We ran HISS on a Si dangling bond (backed by three Si, a centre of the Pb family) with added F near the interface of interface between SiO$_2$ and Si(001) in model 3 (0.9 Å deep in Si, measured from interface 1) (remark: one site in one model; shallow levels aren't counted; a lower structure may be missing) and found that its stable charge across the gap of Si is 0.00 e. We ran rev-vdW-DF2 on the band of the Mo-N stretch of NH bonded to Mo and Si (mixed with the Si-N stretch of NH bonded to Mo and Si; one mode per cell) at the reacting site after the step N-H* + MoO2Cl2 → N-MoO2Cl* + HCl on Si(100)-(2×1), with one NH2 and one H on each dimer, and every NH2 on the same side of the row (1.2 nm² cell) (remark: the product may have lower forms) and found that its mean length of the stretching bonds is 1.912 Å. We ran PBE0-D3(BJ) on gaseous Ga(nBu)Cl2 and found that its Ga-C distance (centre to ligand) is 1.943 Å, its Ga-Cl distance (centre to ligand) is 2.137 Å, its intrinsic atomic orbital charge on the central Ga is 0.82 e and its Bader charge on the central Ga is 1.47 e. When the reaction SiClF2* → SiF2* + Cl* on Si/Ti-terminated C54-TiSi2(131) (axes a < b < c) is calculated with r2SCAN+rVV10//rev-vdW-DF2 (remark: the same calculation in rev-vdW-DF2 missed its lab check), the activation barrier from the adsorbed reactant is 0.01 eV. We ran DFT-r2SCAN on a substrate-free layer, 0.72 nm thick, parallel to the (100) plane of Cu [No. 225] (4 atomic planes, ordered array of 7.8 F adatoms per nm² on the upper surface, at 300 K, current flow in the [001] direction) (remark: not checked against measurements) and found that its ballistic conductance per width is 5.70 G₀/nm, its ballistic conductance per cross-sectional area is 0.618 ×10¹⁵ S/m², its ratio to the bulk's ballistic conductance per area is 0.558, its ratio to the bulk's conductivity (at the same constant relaxation time) is 0.365 and its ratio to the clean film's ballistic conductance (along the same crystal direction) is 0.551. When a free-standing (011) film of 8 cation layers cut from polar orthorhombic (Pca21) HfO2 (polar axis c, 1×2 cell, with 3 × (OH⁻ added on the positive face and H⁺ added on the negative face) per 74 Å² cell) is calculated with LDA on r2SCAN+rVV10 geometries (remark: not checked against measurements; includes the effect of the field from its faces' net charge; it may have no barrier to the lower form; rough, as the bare film leaves this phase; only metastable), the energy change from the bare film (per pair of charges put on the faces, taking up H2O, negative if favorable) is -1.276 eV. We ran r2SCAN-D4//PBE0-D3(BJ) on the gas-phase reaction Hf(MeCp)(NMe2)3 → Hf(MeCp)(NMe2)2 + NMe2 (remark: not checked against measurements) and found that its bond dissociation enthalpy at 298 K is 348.8 kJ/mol. We ran LAK on r2SCAN geometries on an In atom (bonded to 5 O; 3.21 Å from the defect) at interstitial H (charge -1; as H on metal; nearest metals Zn at 1.7 Å, In at 2.0 Å, Ga at 2.5 Å, Zn at 3.0 Å and In at 3.1 Å) in amorphous phase of In-Ga-Zn-O with 4:2:3 cation stoichiometry (remark: such values missed their lab check, which had only other elements; a learned potential made the glass; usually not the lowest form at this charge; includes a lasting rearrangement of the glass) and found that its quadrupole coupling C_Q of ¹¹⁵In is 269 MHz. We ran PBEsol on r2SCAN geometries on Ca on Ru's site at the coherent twin boundary on (10-11) in Ru [P63/mmc] (remark: not checked against measurements) and found that its segregation energy (on the tighter site in the fault plane, negative if bound) is 0.168 eV and its segregation energy (on the lowest site near the fault, negative if bound) is -0.615 eV. We ran RPBE on rescaled r2SCAN geometries (VASP) on substitutional Ru solute on the Al site at a coherent (111) twin boundary in Al [No. 225] (remark: not checked against measurements; the reference site may not be converged) and found that its segregation energy (on the site nearest the fault plane, negative if bound) is 0.022 eV and its segregation energy (on the lowest site near the fault, negative if bound) is -0.013 eV. When the gas-phase ion-pair dissociation e⁻ + SiFI₂ → SiI₂⁺ + F⁻ + e⁻ is calculated with B2GP-PLYP-D3(BJ)//ωB97X-D3(BJ) (remark: not checked against measurements), the thermochemical threshold energy at 0 K is 9.93 eV. When the gas-phase dissociation CH2tBu → Me2C=CH2 + CH3 (parent molecule: neopentyl radical) is calculated with PBE0-D3(BJ)//ωB97X-D3(BJ) (remark: not checked against measurements), the bond dissociation energy at 0 K is 0.93 eV. When the reaction Ru(tmm)(CO)3 → Ru(tmm)(CO)2* + CO* (Ru(tmm)(CO)3 = tricarbonyl(trimethylenemethane)ruthenium) at a full inhibitor layer of butanal (bound by butanal → C4H7O* + ½ H2; 5.6 per nm²), less one molecule per cell, on clean TiN(100) (A = 1.78 nm² per cell) is calculated with r2SCAN+rVV10, the reacting Ru-C distance at the transition state is 3.17 Å and the reacting C-Ti distance at the transition state is 2.23 Å. When the NiAl(110) slab with one Sc atom substituted at the Ni site 4.2 Å below its Al/Ni-terminated surface is calculated with rev-vdW-DF2 (remark: this method missed its lab check on pure metals), the substitution energy (Sc taken from solid Sc, Ni returned to ferromagnetic solid Ni) is 1.88 eV. When an O atom (bonded to 2 In and 1 Zn at 2.05 to 2.22 Å) in amorphous phase of In-Ga-Zn-O with 1:3:2 cation stoichiometry (melt-quench model no. 7, without defects) is calculated with LAK on r2SCAN geometries (remark: such values missed their lab check; a learned potential made the glass), the quadrupole coupling C_Q of ¹⁷O is 5.06 MHz. We ran transition-state theory on optB88-vdW//r2SCAN+rVV10 on tetrakis(dimethylamido)molybdenum adsorbed on a full inhibitor layer of bis(dimethylamino)dimethylsilane (bound by SiMe2(NMe2)2 → SiC6H17N2* + ½ H2; 2.0 per nm²), less one molecule per cell, on bare Mo(110) surface (A = 1.54 nm² per cell) (remark: not checked against measurements; the inhibitors move aside, over an unknown barrier; with estimated vibrations) and found that its Arrhenius activation energy of molecular desorption (250 °C) is 1.66 eV, its log10 of the rate constant of molecular desorption in s⁻¹ (150 °C) is 2.5, its log10 of the rate constant of molecular desorption in s⁻¹ (250 °C) is 6.3 and its log10 of the rate constant of molecular desorption in s⁻¹ (350 °C) is 8.9.